Calculated properties

TASK on r2SCAN geometries predicts that cubic SrTiO₃ (Pm-3m) with a 3.7% La fraction on the Sr sublattice (6.2×10²⁰ cm⁻³) (non-SOC calculation, ordered array of neutral impurities, host at its undoped r2SCAN lattice constants) (remark: not checked against measurements; forms that distort the whole host were lower) has a dopant scattering strength for electrons 0.04 eV from the band edge at scattering vector 0.54 Å⁻¹, as rms matrix element times cell volume of 2 eV Å³.

LAK on r2SCAN geometries predicts that Sn_Ga-substituted α-Ga₂O₃ (R-3c) at an Sn fraction of 1.56% on the Ga site, 6.5×10²⁰ cm⁻³ (non-SOC calculation, ordered array of neutral impurities, host at its undoped r2SCAN lattice constants) (remark: not checked against measurements) has a dopant scattering strength for electrons 1.04 eV from the band edge at scattering vector 0.59 Å⁻¹, as rms matrix element times cell volume of 99 eV Å³.

DFT (r2SCAN) gives crystalline GaAs (F-43m) containing 6.25 Sc_Ga impurities per hundred Ga sites (1.4×10²¹ cm⁻³) (non-SOC calculation, ordered array of neutral impurities, host at its undoped r2SCAN lattice constants) (remark: not checked against measurements) a dopant scattering strength for electrons 0.41 eV from the band edge at scattering vector 1.11 Å⁻¹, as rms matrix element times cell volume of 72 eV Å³.

DFT (r2SCAN) predicts that GaSb (F-43m) with Sn on 1.56% of the Ga sites (2.7×10²⁰ cm⁻³) (periodic array of neutral dopants, at the undoped r2SCAN+rVV10 lattice, no spin-orbit coupling) (remark: not checked against measurements) has a dopant scattering strength for electrons 0.18 eV from the band edge at scattering vector 0.89 Å⁻¹, as rms matrix element times cell volume of 53 eV Å³.